DFT results

At the r²SCAN+rVV10 on rescaled r²SCAN geometries level, O at a vacancy trap on the N sublattice of hexagonal Ta₅N₆ [P6₃/mcm] (remark: not checked against measurements; the real crystal is probably full of vacancies, unlike this ideal one) shows a log10 of the vacancies per host atom needed to trap half of the O (100 °C) of -61.9, a log10 of the vacancies per host atom needed to trap half of the O (400 °C) of -34.6 and a log10 of the vacancies per host atom needed to trap half of the O (800 °C) of -21.9.
According to RPBE on rescaled r²SCAN geometries, O at a vacancy trap on the Al sublattice of hexagonal vanadium aluminium carbide (V₂AlC) [P6₃/mmc] (remark: not checked against measurements) has a log10 of the vacancies per host atom needed to trap half of the O (100 °C) of -7.2, a log10 of the vacancies per host atom needed to trap half of the O (400 °C) of -4.5 and a log10 of the vacancies per host atom needed to trap half of the O (800 °C) of -3.3.
At the RPBE on rescaled r²SCAN geometries level, O at a vacancy trap on the Si sublattice of hexagonal tantalum disilicide (TaSi₂) [P6₂22] (remark: not checked against measurements) shows a log10 of the vacancies per host atom needed to trap half of the O (100 °C) of -22.8, a log10 of the vacancies per host atom needed to trap half of the O (400 °C) of -12.8 and a log10 of the vacancies per host atom needed to trap half of the O (800 °C) of -8.1.